Calculated properties

1. shorted TaC/Hf₀.₅Zr₀.₅O₂/TaC ferroelectric capacitor (Pca21 film, all layers (001)-oriented), 8 cation monolayers, chemically ordered, rocksalt TaC epitaxially strained to the ferroelectric, atomically sharp interfaces, monodomain, P referenced to the Fm-3m fluorite phase: r²SCAN+rVV10 (remark: not checked against measurements) average out-of-plane polar cation–anion displacement in the bulk 0.29 angstrom
2. the reaction TiCpCl3(g) + 3/2 Si2H6(g) → TiSi2(s) + CpH(g) + SiCl2(g) + 7/2 H2(g) + HCl(g): r²SCAN+rVV10//rev-vdW-DF2 (remark: this method missed its lab check, putting depositions too far uphill) reaction energy (electronic) 3.06 eV, Gibbs free energy of reaction at 200 °C and 1 bar partial pressure of each gas 0.67 eV, Gibbs free energy of reaction at 300 °C and 1 bar partial pressure of each gas 0.21 eV, Gibbs free energy of reaction at 400 °C and 1 bar partial pressure of each gas -0.25 eV
3. bimolecular gas-phase exchange GaF₃ + SiH₂I₂ → GaF₂I + SiH₂FI: transition-state theory with Eckart tunneling on r²SCAN-D4//ωB97X-D3(BJ) (remark: not checked against measurements; overstated, as the saddle lies below the reactants) log10 of the high-pressure-limit rate constant (cm³ molecule⁻¹ s⁻¹) at 100 °C -9.6, log10 of the high-pressure-limit rate constant (cm³ molecule⁻¹ s⁻¹) at 200 °C -9.9, log10 of the high-pressure-limit rate constant (cm³ molecule⁻¹ s⁻¹) at 300 °C -10.4, log10 of the high-pressure-limit rate constant (cm³ molecule⁻¹ s⁻¹) at 400 °C -10.9
4. hafnium zirconate (Pc), C-Ga pair (C_O–Ga_Hf), polar orthorhombic phase, Hf and Zr in alternate (001) planes, charge 0, spin 1/2, on the O site with 2 Hf and 1 Zr at a mean 2.11 Å, about C1 symmetry, nucleus: C with 1 O at 1.44 Å, 1 Ga at 1.90 Å and 1 Zr at 2.31 Å, part of the defect and with the most spin: r²SCAN on HSE06 geometries (remark: this charge is never the stable one) Voronoi spin population of the atom 0.757 electrons
5. RuSi (Pm-3m), dissolved Ga, rich limits set by the pure elements or spontaneous vacancies, ignoring other compounds: PBEsol on r²SCAN geometries (remark: not checked against measurements; this route is in doubt) equilibrium activation energy for diffusion by the interstitial mechanism, relative to its most stable site (Ru-rich limit) 8.36 eV, equilibrium activation energy for diffusion by the interstitial mechanism, relative to its most stable site (Si-rich limit) 7.44 eV
6. amorphous In-Ga-Zn-O (In:Ga:Zn = 1:2:1), O atom (of those within 4 Å) whose 1s level changes most at an O vacancy holding one H (charge -1; with two electrons trapped on metals): HSE06 ΔSCF on r²SCAN geometries (remark: not checked against measurements; a learned potential made the glass; without the cell's charged background, about 0.2 eV higher per unit of positive charge; some sites may ionize in a larger cell; some sites aren't minima in HSE06; some sites include a lasting rearrangement of the glass; most sites are probably less stable than at charge +1) average O 1s chemical shift from the mean oxygen binding energy in the defect-free film (28 sites) -0.40 eV, O 1s core-level binding energy shift relative to the O average in the defect-free film (minimum over 28 sites) -1.31 eV, XPS binding-energy shift of O 1s from the oxygen average in the defect-free film (highest value among 28 sites) 0.51 eV, mean O 1s binding-energy shift of the 5 sites coordinated by 2 Ga and 1 Zn, referenced to the mean for O in the defect-free film -0.43 eV, mean O 1s binding-energy shift of the 5 sites coordinated by 1 In and 2 Ga, referenced to the mean for O in the defect-free film -0.30 eV, O 1s ⟨ΔE_b⟩ over the 4 sites with bonds to 1 In, 1 Ga and 1 Zn (zero at the mean O binding energy of the film without defects) -0.52 eV
7. m-zirconium(IV) oxide, Al-H pair (Al_Zr–Hᵢ), charge -1, spin 1/2, about C1 symmetry, nucleus: H with 1 O at 0.97 Å, part of the defect, 2.6 Å from the atom with the most spin: HSE06 (remark: this charge is never the stable one) ¹H HFC A_xx (principal value of smallest magnitude) 0.21 MHz, ¹H hyperfine parameter A_2 (principal values ordered by magnitude) 0.93 MHz, largest-magnitude principal value of the ¹H hyperfine tensor 7.32 MHz
8. hydroxylated m-HfO₂(001) at a bridging OH coverage of 7.6 nm⁻², surface O atom (bonded to 2 Hf, and to B of the adsorbate; accepting an H bond from O; 0.1 Å below the adsorbate-free surface's top heavy atom) beside intact adsorbed BF3, at a coverage of 0.95/nm²: PBEsol ΔSCF on r²SCAN+rVV10 geometries (remark: its lab check passed, but had no case like this) BE(O 1s) relative to E_vac of the surface prior to adsorption (single-line experimental calibration) 536.45 eV, ΔE_B(O 1s) relative to the substrate line 1.05 eV
9. magnesium monoxide, Ni incorporated on the Mg sublattice, charge -1, spin 1/2, about D2h symmetry, nucleus: O with 5 Mg at 1.99 to 2.09 Å and 1 Ni at 2.23 Å, 2.23 Å from the atom with the most spin, mean of 2 alike: PBEsol on HSE06 geometries (remark: not a gapped ground state in this method) ¹⁷O Fermi contact term -12.6 MHz, ¹⁷O dipolar hyperfine coupling T (A∥ = a_iso + 2T) -3.70 MHz, ¹⁷O nuclear quadrupole coupling e²Qq/h -0.61 MHz, Voronoi spin population of the atom 0.015 electrons
10. reaction Ru(tmm)(CO)3* → Ru(tmm)(CO)2* + CO* on Al-terminated RuAl(100) precovered with 6.2 CH3 per nm², 1.61 nm² cell, tmm: trimethylenemethane: harmonic transition-state theory on rev-vdW-DF2 (remark: this method missed its lab check on clean surfaces' barriers; DFT didn't follow the whole path; may be too fast, as any rise to the separated fragments isn't counted) log₁₀ of the forward rate constant k_f (s⁻¹) at 200 °C -4.2, log₁₀ of the forward rate constant k_f (s⁻¹) at 300 °C -1.7, log₁₀ of the forward rate constant k_f (s⁻¹) at 400 °C 0.1, decadic logarithm of the reactive sticking coefficient at 300 °C in the absence of blocking by the layer -14.5
11. amorphous In-Ga-Zn oxide (In:Ga:Zn = 1:3:6), Ga atom (bonded to 4 O; 3.94 Å from the defect) at an O vacancy (charge +2; the missing O was bonded to 2 Ga and 1 Zn; nearest metals Ga at 1.6 Å, Ga at 2.0 Å, Zn at 2.4 Å, Ga at 3.3 Å and Zn at 3.3 Å): HSE06 on r²SCAN geometries (remark: such values missed their lab check; a learned potential made the glass; includes a lasting rearrangement of the glass; the sign means little, as η is near 1) nuclear quadrupole coupling constant C_Q of ⁷¹Ga 14.6 MHz
12. a Ge dangling bond (backed by two Ge and one O) near the interface of HfO2 on Ge(001), 0.4 Å into the Ge from interface 2, the lower (001) face of Ge against HfO2, total charge 0, reaction: Ge-H + H′2 → Ge-H′ + HH′: r²SCAN+rVV10 (remark: one path at one site in one model; an end point may not be fully relaxed; more than one step, with one saddle converged; not checked against measurements) energy at the top of the reaction barrier, taking the isolated uncharged passivated site plus H₂ in vacuum as zero 1.04 eV
13. a-InGaO (In:Ga = 2:1), O atom (bonded to 4 In at 2.09 to 2.29 Å), quenched sample no. 7, free of defects: r²SCAN with semicore states (remark: such values missed their lab check; a learned potential made the glass) C_Q(¹⁷O) 2.81 MHz
14. Si dangling bond with three N back-bonds and added OH near the Si₃N₄ interface on the polar faces of Al₀.₂₅Ga₀.₇₅N, depth 1.0 Å in a-Si₃N₄ from interface 2 with the N face (000-1) of Al₀.₂₅Ga₀.₇₅N: HSE06 (remark: one site in one model; the site was built around H, so may be tight; a lower structure may be missing; not checked against measurements) ΔE_pass vs. O₂ and H₂ molecules, Fermi level at the Al₀.₂₅Ga₀.₇₅N midgap (exothermic < 0) -3.78 eV, reaction energy of passivation by H₂O with 1/2 H₂ released (negative if exothermic), E_F at mid-gap of Al₀.₂₅Ga₀.₇₅N -1.17 eV
15. supported Ta_5 cluster on a single layer of MoTe₂, putative global minimum, unreacted with the surface: r²SCAN+rVV10 (remark: this method missed its lab check; rests on an intact structure that is metastable against reacting with the surface) dissociation energy into adsorbed 3-atom and 2-atom clusters 5.71 eV
16. Si/Pd(111) (single adatom): transition-state theory on RPBE with PBEsol's prefactor (remark: the same calculation in r2SCAN+rVV10 missed its lab check on barriers; the slab's magnetism may be an artefact) k_hop per path along the easiest direction (T = 25 °C) 1.1e+09 s⁻¹, k_hop per path along the easiest direction (T = 100 °C) 6e+09 s⁻¹, k_hop per path along the easiest direction (T = 250 °C) 4.2e+10 s⁻¹, k_hop per path along the easiest direction (T = 400 °C) 1.2e+11 s⁻¹
17. a-GaZnO (Ga:Zn = 1:1), O atom (neighbours Ga at 1.85 Å (which has 4 O), Ga at 1.89 Å (3 O), Ga at 1.97 Å (5 O); 2.77 Å from the defect) at an O vacancy holding one H (charge 0; as H on metal; the missing O was bonded to 3 Ga; nearest metals Ga at 1.6 Å, Ga at 2.0 Å, Ga at 2.1 Å, Zn at 3.2 Å and Zn at 3.3 Å): r²SCAN (remark: not checked against measurements; a learned potential made the glass; it may ionize in a larger cell; this form is never the stable one in HSE06) ¹⁷O isotropic hyperfine coupling constant -76.0 MHz, smallest-magnitude ¹⁷O A-tensor principal component -62.0 MHz, principal ¹⁷O hyperfine coupling constant of intermediate magnitude -62.0 MHz, principal value of A(¹⁷O) with the largest magnitude -105 MHz
18. supported Ti_6 cluster on a single layer of MoS₂, putative global minimum, unreacted with the surface: GGA-PBEsol (remark: the same calculation in r2SCAN+rVV10 missed its lab check; the intact adatom is only metastable; rests on an intact structure that is metastable against reacting with the surface) energy gain per atom on clustering of isolated adatoms (positive if clustering is favourable) 1.36 eV, energy to remove one atom from the cluster as an isolated adatom 1.38 eV
19. conversion of HCl and GeF₃(NH₂) to NH₃ and GeF₃Cl in an aqueous medium, 1 M undissociated species in pure water, implicit solvent only: ωB97M-V/C-PCM//B3LYP-D4 (remark: checked against only a few measurements) ΔG of reaction (25 °C) -15.1 kJ/mol
20. Si(110) surface with each topmost Si atom bonded to one H atom, etch step (*Si)(*SiH)2Si• + SF6(g) → (*Si)(*SiH)2SiF + SF5(g) (the dangling bond taking F from SF6), simulation cell of 1.25 nm²: HSE06-D3(BJ)//r²SCAN+rVV10 (remark: its k-points omit Γ, so the gap may be too wide) calculated E_g of the thin slab before reaction, surface states included 1.57 eV, vacuum-aligned HOMO level of the starting slab -5.28 eV, vacuum-aligned LUMO level of the starting slab -3.71 eV, calculated electronic band gap of the thin slab in the transition structure, with surface states included 1.21 eV, calculated E_LUMO − E_HOMO of the reacted thin slab (surface states counted, any gas product removed) 2.51 eV, position of the slab's highest occupied electronic level after the step and loss of any gaseous product (vacuum level set to zero) -5.69 eV
21. bare AlN(10-10) surface, band of the torsion of CH3 bonded to N (mixed with the motion of the slab's own bonds; 5 modes per cell) at the reacting site after the step Hf(NMe2)4 → Hf(NMe2)3* + NMe2*, in-plane cell area of 0.9 nm²: r²SCAN+rVV10 (remark: not checked against measurements; the product may have lower forms; less sure, as it couples to atoms that were held) absolute IR intensity A per cell (E-field perpendicular to the surface) 1.8 km/mol
22. CH₃OH(ad) → CH₂OH(ad) + H(ad) on EtCp/Mo(110) (EtCp precoverage 2.3 × 10¹⁴ cm⁻²), in-plane cell area 1.75 nm²: r²SCAN+rVV10//rev-vdW-DF2 (remark: the same calculation in rev-vdW-DF2 missed its lab check on clean surfaces' barriers; it binds differently on the clean surface; the clean surface's cell may differ in width) difference in gas-referenced transition-state energy between the covered and clean surfaces (covered − clean) 0.49 eV
23. heavily Cd-doped GaAlAs₂ (P-4m2) with 6.25% substitution on the Al sublattice (6.8×10²⁰ cm⁻³), ordered alloy phase, periodic dopants in the neutral charge state, undoped r2SCAN lattice vectors, spin-orbit effects omitted: HSE06 on r²SCAN geometries (remark: not checked against measurements) valence band maximum minus Fermi energy for the pristine crystal with an equal number of holes in the rigid-band picture 0.188 eV, g(E_F) of the undoped host in the rigid-band model at equal hole concentration 5.7e+21 per eV per cm³
24. niobium subnitride (P-31m), K incorporated on the Nb sublattice: r²SCAN (remark: not checked against measurements) defect formation energy of dissolved K, chemical potentials fixed by bulk K and bulk Nb 5.28 eV
25. corundum (aluminum(III) oxide), Mg-Zn pair (Mg_Al–Zn_Al), charge -1, spin 1/2, about C1 symmetry, nucleus: Al with 6 O at 1.86 to 1.97 Å, 1.86 Å from the atom with the most spin: r²SCAN on HSE06 geometries (remark: HSE06, which gave the structure, may spread the hole too far; the isotropic part lacks core polarization) a_iso(²⁷Al) -12.9 MHz, b(²⁷Al) = (A_∥ − A_iso)/2 0.56 MHz
26. second transition state in the aqueous cleavage of the Si-Cl bond of Si(SiH3)3-Cl (a cluster model of silicon after a halogen's etch) by HF, 4 further explicit waters, etchant at 1 mol/L, associative path; at this point: Si-Cl breaks: ωB97M-V/SMD//B3LYP-D4 Si-Cl WBO (bond to leaving group) 0.18, IAO-derived charge of the silicon center 0.46 e, IAO charge on the leaving Cl -0.73 e
27. CH₃CH(CH₃)CH₃/NiAl(100) (Al-terminated): optB88-vdW//rev-vdW-DF2 (remark: the same calculation in rev-vdW-DF2 missed its lab check on binding energies) harmonic free energy of adsorption at 10 Pa and 200 °C 0.62 eV, harmonic free energy of adsorption at 10 Pa and 300 °C 0.84 eV, harmonic free energy of adsorption at 10 Pa and 400 °C 1.05 eV
28. a-InGaO (In:Ga = 1:5), O atom (bonded to 3 Ga; 2.83 Å from the defect) at an O vacancy with one H 2.9 Å away (charge -1; as H on metal; the missing O was bonded to 4 Ga; the metals nearest to the vacant site are Ga at 1.4 Å, Ga at 1.5 Å, Ga at 2.4 Å, Ga at 3.5 Å and Ga at 3.8 Å): r²SCAN (remark: such values missed their lab check; a learned potential made the glass; metals trap two of the electrons, and in HSE06 such forms are almost never as stable as charge +1) C_Q(¹⁷O) 5.58 MHz, EFG asymmetry parameter η 0.34
29. Pb-doped Si₃Ge (P-4m2, 1.5×10²¹ cm⁻³, 12.5% of Ge sites substituted), ordered alloy phase, periodic dopants in the neutral charge state, undoped r2SCAN lattice vectors, spin-orbit effects omitted: TASK on r²SCAN geometries (remark: not checked against measurements) number of free carriers per dopant atom in the host bands 0.00
30. B-O bond-breaking reaction in wet etching of borosilicate glass (modeled as a B(OH)₂-OSi(OH)₃ cluster) by aqueous H₃PO₄, no added explicit waters, c(etchant) = 1 mol dm⁻³, alternative associative mechanism, the lowest path found being another: DLPNO-CCSD(T)/CBS//B3LYP-D4 plus ωB97M-V/SMD solvation (remark: this method missed its lab check) largest free energy barrier at 25 °C measured from the reactants or any preceding minimum 60.1 kJ/mol
31. tetragonal rutile tin(IV) oxide, vanadium incorporated on the Sn sublattice, total spin moment of 0 μB in the +1 charge state and 1 μB in the 0 charge state: r²SCAN (remark: such barriers missed their lab check, and real ones can be far lower) classical e⁻ capture barrier (CCD curve crossing, q_initial = +1) 0.02 eV, Marcus barrier height for electron trapping at the defect with charge +1 0.02 eV, classical hole capture barrier at charge 0 from the configuration coordinate diagram 0.00 eV, Marcus-theory energy barrier to hole capture, initial charge 0 0.00 eV
32. amorphous In-Ga-Zn oxide (In:Ga:Zn = 10:1:1), O atom (bonded to 3 In at 2.04 to 2.11 Å), defect-free, quenched sample 6: r²SCAN with semicore states (remark: such values missed their lab check; a learned potential made the glass) C_Q(¹⁷O) 5.52 MHz